Calculated properties

We ran rev-vdW-DF2 on atomic nitrogen incorporated interstitially just below the (110)-oriented Nb surface (N in its lowest-energy position at 2.15–4.3 Å depth, 1.6 atoms nm⁻²) and found that its height h of N above the top atoms of the bare surface is -3.36 Å, its distance between N and the closest Nb atom is 2.04 Å and its Bader effective charge of N is -1.63 e.

We ran rev-vdW-DF2 on the transition state for diffusion of N into the Al/Ru-terminated RuAl(110) surface (the most weakly bound atom of an adsorbed layer of 5.3 N atoms/nm² (4 per cell), with the others left on the surface, between its most stable site on the surface and that up to 2.15 Å deep) and found that its height h of N above the top atoms of the bare surface is -0.28 Å, its distance between N and the closest Al atom is 1.87 Å, its distance between N and the closest Ru atom is 1.91 Å, its nearest-neighbor N–N distance between this atom and the rest of the layer is 3.37 Å and its Bader effective charge of N is -1.62 e.

We ran rev-vdW-DF2 on atomic nitrogen incorporated interstitially just below the (100)-oriented Mo surface (N in its lowest-energy position at 2.15–4.3 Å depth, 1.3 atoms nm⁻²) and found that its height h of N above the top atoms of the bare surface is -4.50 Å, its distance between N and the closest Mo atom is 1.94 Å and its Bader effective charge of N is -1.44 e.

We ran rev-vdW-DF2 on subsurface interstitial N under the Mo/Si-terminated tetragonal MoSi₂(110) surface (nitrogen overlayer of 5.6 atoms/nm² (3 per cell), most loosely bound atom at its most stable interstitial site 2.15–4.3 Å deep, others left adsorbed) and found that its height h of N above the top atoms of the bare surface is -2.71 Å, its distance between N and the closest Si atom is 1.78 Å, its distance between N and the closest Mo atom is 2.00 Å, its nearest-neighbor N–N distance between this atom and the rest of the layer is 4.37 Å and its Bader effective charge of N is -1.91 e.